Calculated properties

Task: estimate the r²SCAN+U result for Rb2Tl2V2O7 (space group P-3m1).
Answer: volume 18.8 Å³/atom